With r²SCAN, we obtain for MoRuCu [#107] a density of 10.56 g/cm³, a mean distance to the nearest neighbour of 2.609 Å, a lattice constant a of 3.134 Å, a lattice constant c of 8.342 Å and a mean distance from the Mo site to its 10 nearest neighbours of 2.649 Å. Calculations on HfMoWO8 [#156] with HSE06+BSE yield a binding energy of the lowest direct exciton of 1.528 eV, an energy of the lowest bright exciton of 3.624 eV and a refractive index at 589 nm with excitons of 2.012. Calculations on Rh3AgGa2 [#10] with r²SCAN yield a volume of 14.2 Å³ per atom. Calculations on Ag2AlBO4 [#82] with WC yield a volume of 10.9 Å³ per atom. With PBEsol, we obtain for ordered Cd0.75Zn0.25S [#115] a calculated smallest direct gap of 1.158 eV. With PET-MAD-S 1.6 (machine-learned potential), we obtain for Ga2At3 [I41/amd] (-0.75% biaxial strain in the (110) plane) (remark: without LO-TO splitting) a top optical phonon of 124 cm⁻¹. As measured, ZrPd2Al (Heusler, Fm-3m) has a band gap of 0 eV (a metal, no gap). With HSE03, we obtain for ZrPd2Al [#71] a calculated band gap of 0.00 eV. Calculations on 4H-ZnS (+3.6% biaxial strain in the (0001) plane) with LDA yield an energy relative to the unstrained cell of 23.51 meV/atom and a mean in-plane stress, positive in tension of 5.272 GPa. Calculations on HfIrSn [#216] with PBEsol yield a resistivity at 300 K of 59.7 μΩ cm. With WC, we obtain for V3W5 [#123] (on the lattice of Ta3W5) a density of states within about 0.2 eV of the Fermi level of 0.623 states/eV per atom. With PBEsol, we obtain for Zn4SnS5 [#139] a volume of 17.4 Å³ per atom. Calculations on Al3BNP3 [#8] (at 2 GPa) with HSE06 yield a calculated smallest direct gap of 0.927 eV. Calculations on ordered HgSn0.5Si0.5Sb2 [#82] with r²SCAN yield a calculated band gap of 0.00 eV. Calculations on CrCu4In [#216] with PBEsol yield a volume of 13.4 Å³ per atom. With PBEsol, we obtain for HfNb2Al [P4/mmm] (remark: without LO-TO splitting) a top optical phonon of 305 cm⁻¹. Calculations on In3AsSb2 [#156] with r²SCAN yield an energy of formation of -0.27 eV per atom. With r²SCAN, we obtain for ZrMnCoGe [#216] (+1.5% biaxial strain in the (001) plane) an energy relative to the unstrained cell of 6.971 meV/atom and a mean in-plane stress, positive in tension of 5.403 GPa. As measured, Co2Si (Pnma) has a density of 7.28 g/cm³ (273 K). With r²SCAN, we obtain for Co2Si [#225] a density of 6.799 g/cm³, a mean distance to the nearest neighbour of 2.262 Å, a lattice constant a of 5.224 Å and a mean distance from the Co site to its 10 nearest neighbours of 2.472 Å. Calculations on In6NP2As3 [#156] with PET-OMAD-S (machine-learned potential) yield a lowest optical phonon at the zone centre (negative if imaginary) of 27.37 cm⁻¹. With HSE06, we obtain for CdBeSSe [#156] a volume of 21.1 Å³ per atom. With optB88-vdW, we obtain for Ti2CuGe [#123] (-1% biaxial strain in the (001) plane) a lowest optical phonon at the zone centre (negative if imaginary) of 118.9 cm⁻¹. Calculations on In2AgSn2 [#156] with SCAN+rVV10 (remark: doubtful: it includes the strain energy of another functional's geometry) yield an energy of formation of 0.05 eV per atom. Calculations on Al3P2Sb [#119] (+2% uniaxial strain along [001], other dimensions held) with GW (G0W0@r2SCAN) yield a calculated smallest direct gap of 2.024 eV. Calculations on zircon ScVO4 with HSE06+BSE yield a binding energy of the lowest direct exciton of 0.527 eV and a refractive index at 589 nm with excitons of 2.304.